Compound & System & Theory & Remark & sum of the two in-plane components of the infrared intensity per cell [km/mol] \\
\hline
α-cristobalite SiO2(101) surface with 4.9 single silanol groups per nm² & band of the symmetric N-C stretch of CH3 bonded to N (one mode per cell) at the reacting site before the step O-Hf(C5H5)(NMe2)(OH)* + H2O → O-Hf(C5H5)(OH)2* + HNMe2 (earlier: HfCp(NMe2)3 binds at O-H and loses NMe2 as HNMe2, then H2O replaces the grafted group's NMe2 with OH, releasing HNMe2), cell area 1.6 nm² & PBEsol & not checked against measurements; rough, from few k-points & 120 \\